First-principles data

Within rev-vdW-DF2, CH<sub>2</sub>CCH on Ru(0001) is found to have a q<sub>ads</sub> (Bader) of -0.67 e, a ΔΦ (after minus before adsorption) at one adsorbate per 1.02 nm² of -0.47 eV and an upper end of the adsorbate's harmonic vibrational spectrum of 3065 1/cm.

Within r2SCAN+SOC + Boltzmann transport with a constant mean free path, CaNiGeH (P4/nmm) (r2SCAN-optimized geometry) (remark: the same calculation in r2SCAN missed its lab check; so anisotropic that a polycrystal's value can lie far from the mean) is found to have an effective carrier density derived from the magnitude of the averaged Hall coefficient at 295 K of 2.07 ×10²² cm⁻³ and a Hall-effect mobility at 295 K per nm of carrier mean free path of 1.94 cm²/(V s).

A Cl atom (bonded to Ti) of intact adsorbed TiCl4 on bare monoclinic-phase HfO<sub>2</sub> (-111) substrate (surface concentration Γ = 0.76 nm⁻²) was studied in PBEsol ΔSCF on r2SCAN+rVV10 geometries (remark: its lab check passed, but had no case like this), where its BE(Cl 2p3/2) relative to E<sub>vac</sub> of the surface prior to adsorption (single-line experimental calibration) equals 204.34 eV.

MoO2Cl2 adsorbed on a full inhibitor layer of CF3COOH (bound by CF3COOH + NH2* → C2O2F3* + NH3; 3.4 per nm²) on NH<sub>2</sub>/NH-terminated amorphous Si<sub>3</sub>N<sub>4</sub> (4.3 NH<sub>2</sub>/nm², 4.3 NH/nm²) (1.16 nm² supercell) was studied in HSE06-D3(BJ)//r2SCAN+rVV10 (remark: not checked against measurements; one patch of a glass that a learned potential made; the slab has a lower form), where its adsorption energy for molecular (undissociated) adsorption, negative if favourable equals -0.84 eV.

O at the Cu(111)/α-Al<sub>2</sub>O<sub>3</sub>(0001) coincidence interface with Al-terminated α-Al<sub>2</sub>O<sub>3</sub> (one solute per 0.72 nm² of interface, lattice-matched at 13:4 surface cells with a 13.9° twist, mismatch strain of -4.2% and -4.2% taken up by Al<sub>2</sub>O<sub>3</sub>) was studied in DFT (PBEsol) (remark: the same calculation in r2SCAN missed its lab check; an idealized interface, with no sites tried inside the Al2O3; the cell's two interfaces act on each other across the thin layer; the fracture surfaces are metastable), where its Rice-Wang strengthening energy per solute atom (positive = strengthening, negative = embrittling), solute remaining on the Al<sub>2</sub>O<sub>3</sub> surface equals 2.95 eV.

The Au<sub>Al</sub> defect in ordered In<sub>0.125</sub>Al<sub>0.875</sub>N (Cm) (alloy with ordered site occupancy, 4b crystallographic site with 4 adjacent nitrogen atoms, 1.90 Å away on average) was studied in DFT (r2SCAN) (remark: this charge state isn't settled), where its d<sub>NN</sub>(Au–N) at q = +1 equals 2.13 Å, its gold displacement from the lattice site in the +1 charge state equals 0.08 Å, its d<sub>NN</sub>(Au–N) at q = 0 equals 2.09 Å and its gold displacement from the lattice site in the 0 charge state equals 0.08 Å.

Within detailed balance with unit sticking on rev-vdW-DF2, HBr adsorbed on Si-terminated NbSi2(10-12) (remark: this method missed its lab check on binding energies) is found to have a lg(k<sub>des</sub>/s⁻¹) at T = 200 °C of 11.9, a lg(k<sub>des</sub>/s⁻¹) at T = 300 °C of 12.3 and a lg(k<sub>des</sub>/s⁻¹) at T = 400 °C of 12.5.

Bismuth occupying the silicon site at a triple Shockley fault with (5,3) stacking on the (0001) plane of SiC (P6<sub>3</sub>mc) (4H polytype, Zhdanov notation read toward the Si face, charge state +1, relative to its bulk h site on the lower-energy side of the polar fault) was studied in r2SCAN (VASP) (remark: not checked against measurements; uncertain by about 0.01 eV from the potential step across the fault), where its site energy at 0.9 Å from the fault center toward the anion face (cubic stacking) equals 0.209 eV, its E<sub>site</sub> at d = 1.6 Å from the fault center (cation-face side, hexagonal layer) equals 0.191 eV, its site energy at 3.5 Å from the fault center toward the anion face (cubic stacking) equals 0.133 eV, its site energy ΔE in a cubic stacking environment, 4.1 Å from the centre of the planar defect towards the cation-terminated face equals 0.266 eV and its site energy at 13.5 Å from the fault center toward the anion face (cubic stacking) equals 0.086 eV.